Calculated properties

Q: What does PBEsol at r2SCAN's lattice give for the C interstitial in β-Si3N4 (q = +3, point group Cs)?
A: The average C–N bond length over 3 bonds to the defect C is 1.431 Å.